DFT results

compound  space group  functional  result
Y5ScCu6  Immm  r2SCAN  nearest neighbours (Sc–Cu) 2.83 Å; nearest neighbours (Y–Cu) 2.90 Å
C12H10Mn2N4O10  P2_1/c  r2SCAN+rVV10  nearest neighbours (O–H) 0.98 Å; nearest neighbours (C–H) 1.08 Å; nearest neighbours (C–O) 1.25 Å; nearest neighbours (C–N) 1.33 Å; nearest neighbours (Mn–O) 2.10 Å
CsKGa2Br8  R-3  r2SCAN+rVV10  nearest neighbours (Ga–Br) 2.33 Å; nearest neighbours (K–Br) 3.27 Å; nearest neighbours (Cs–Br) 3.75 Å
CdO  P6_3/m  r2SCAN  nearest neighbours (Cd–O) 2.12 Å
Sc5PdCu4  P4/mmm  r2SCAN  nearest neighbours (Sc–Cu) 2.80 Å; nearest neighbours (Sc–Pd) 2.84 Å
SrCaPt10  Pmmm  r2SCAN  nearest neighbours (Pt–Pt) 2.66 Å; nearest neighbours (Ca–Pt) 3.08 Å; nearest neighbours (Sr–Pt) 3.14 Å
Ra2SrIrO6  Fm-3m  r2SCAN  nearest neighbours (Ir–O) 1.93 Å; nearest neighbours (Sr–O) 2.40 Å; nearest neighbours (Ra–O) 3.07 Å
Mg4NiZn  I4/mcm  r2SCAN  nearest neighbours (Mg–Ni) 2.66 Å; nearest neighbours (Ni–Zn) 2.72 Å